Calculated properties

Task: estimate the PBEsol on HSE06 geometries result for the oxygen-oxygen pair (O_i–O_i) in α-quartz silicon(IV) oxide (space group P3_221, No. 154) (charge state -1, total spin 1/2, approximate point group C1).
Answer: net spin on all the O atoms 1.00 electrons and net spin on all the Si atoms 0.00 electrons

Task: estimate the DFT (r2SCAN) result for a Zn atom (bonded to 4 O; 3.92 Å from the defect) at an O vacancy (charge 0; the missing O was bonded to 2 In and 1 Ga; nearest metals Ga at 1.1 Å, In at 2.0 Å, In at 3.0 Å, Zn at 3.2 Å and In at 3.6 Å) in amorphous InGaZnO4 quenched at 270 K/ps (remark: such values missed their lab check; a learned potential made the glass; includes a lasting rearrangement of the glass).
Answer: quadrupole coupling C_Q of ⁶⁷Zn -13.0 MHz and field-gradient asymmetry η 0.68

Q: What does r2SCAN+rVV10 give for the etch step (*Si)2(*SiH)SiH + HCl(g) → (*Si)2(*SiH)SiCl + H2(g) (HCl replacing H) on Si(100)-(2×1), with one H on each dimer atom (1.18 nm² cell)?
A: The Si-Cl distance at the transition state (a bond that the reaction forms) is 2.68 Å, the H-H distance at the transition state (a bond that the reaction forms) is 0.86 Å, the Cl-H distance at the transition state (a bond that the reaction breaks) is 1.82 Å, the Si-H distance at the transition state (a bond that the reaction breaks) is 1.76 Å and the lower bound on the transition state's imaginary frequency is 606 cm-1.

Task: estimate the LC-ωPBE-D3(BJ)/SMD//B3LYP-D4 with no outer waters result for aqueous complex formation ([Zn(H2O)6]^2+ + C2H3O3^- = [Zn(C2H3O3)(H2O)4]^+ + 2 H2O) (ligand, in any protonation state: glycolate) (remark: the same calculation in ωB97M-V/SMD missed its lab check; the method's mean absolute error on like measurements is 8.8 log units).
Answer: log10 of the binding constant at 25 °C 6.1

Task: estimate the r2SCAN ΔSCF on r2SCAN+rVV10 geometries result for a Si atom (bonded to N and 3 C) of intact adsorbed SiMe3(NEt2) on clean (110) surface of molybdenum (at a coverage of 0.89/nm²) (remark: not checked against measurements; the hole is probably overscreened in this small cell).
Answer: core-level Si 2p3/2 binding-energy shift (relative to Si bonded to N and 3 C in gaseous SiMe3(NEt2), after adding the adsorbate-free surface's work function) 0.25 eV and final-state (screening) part of the Si 2p3/2 shift (relative to Si bonded to N and 3 C in gaseous SiMe3(NEt2), after adding the adsorbate-free surface's work function) -1.76 eV

Q: What does r2SCAN+rVV10 give for a substrate-free HfO2 film 5 cation layers thick, cut parallel to the (101) plane of the tetragonal P42/nmc crystal (O exchanged for NH on both surfaces at 2 per 45 Å² each, indexed to lattice parameters 3.6, 3.6 and 5.2 Å) (remark: not checked against measurements; it may have no barrier to the lower form; only metastable)?
A: The change from the bulk in the spacing between cation layers 1 and 2 (counted from the surface, mean of both faces) is -1.4 % and the change from the bulk in the spacing between cation layers 2 and 3 (counted from the surface, mean of both faces) is -0.2 %.

Q: What does PBEsol (partly with r2SCAN force constants) + T-matrix and Boltzmann transport give for Mn on C's site in 3C-SiC (space group F-43m) (charge +1, 2 unpaired electrons, Mn relaxed off the site, like an interstitial beside a vacancy, no free-carrier scattering, 1e20 defects/cm³) (remark: the same calculation in r2SCAN missed its lab check on dopants that give free carriers; the defect's scattering is probably a little low; leaves out scattering by the defect's spin or reorientation; from a small supercell, whose images affect the defect strongly)?
A: The mean phonon-defect scattering rate (2 THz) is 0.90 ns⁻¹, the mean phonon-defect scattering rate (3 THz) is 22 ns⁻¹, the mean phonon-defect scattering rate (4 THz) is 72 ns⁻¹, the mean phonon-defect scattering rate (6 THz) is 230 ns⁻¹, the mean phonon-defect scattering rate (8 THz) is 190 ns⁻¹ and the mean phonon-defect scattering rate (12 THz) is 160 ns⁻¹.

Q: What does rev-vdW-DF2 give for the reaction Ru(C2H5)Cp(CO)2* → Ru(cyclo[CCHCHCHCH])(C2H5)(CO)2* + H* on Ru(0001) precovered with 1.9 (Cp) per nm² (surface cell area 1.59 nm²) (remark: this method missed its lab check on clean surfaces' barriers)?
A: The activation barrier from the adsorbed reactant is 0.23 eV, the energy of the transition state relative to the gas-phase reactant is -2.57 eV and the energy of the transition state less that on the clean surface, both relative to the gas is 0.05 eV.